r2SCAN gives NbFePd6 (P4/mmm) a Nb 4d electron count per atom (filled states) of 4.0, a Nb 4d-band center vs. EF (occupied states) of -3.47 eV, a Fe 3d electron count per atom (filled states) of 6.3, a Fe 3d-band center vs. EF (occupied states) of -4.03 eV, a Pd 4d electron count per atom (filled states) of 9.3 and a Pd 4d-band center vs. EF (occupied states) of -3.35 eV. r2SCAN gives tetragonal AgAl₆Ca (P4/mmm) a calcium 3d density of states at the Fermi energy per eV per calcium atom of 0.13, a silver 4d density of states at the Fermi energy per eV per silver atom of 0.018 and an aluminum 3p density of states at the Fermi energy per eV per aluminum atom of 0.16. r2SCAN predicts that Ti3VAl2C2 (P3m1) has a theoretical band-gap energy of 0.00 eV. r2SCAN predicts that triclinic Ba₄Ca₃Sr₂ (P1̄) has a volume of 55.7 Å³ per atom. HSE06 predicts that ZnB3O4(OH)3 (P21/c) has a theoretical smallest direct gap of 6.91 eV and a theoretical Eg^SOC of 6.91 eV. r2SCAN+U gives rhombohedral CoFe₄O₈Zn (R3m) an absolute value of the nuclear quadrupole coupling constant of cobalt of 2.03 MHz and a frequency of the uppermost Co NQR line of 0.435 MHz. r2SCAN gives trigonal InRh₃Y₂ (P3̄m1) a R(450 nm) of 40 %, a R(550 nm) of 43 %, a R(633 nm) of 54 % and a R(650 nm) of 55 %. r2SCAN gives orthorhombic LiO₃RbTh (Cmcm) an electron effective mass m* of 0.53 m_0.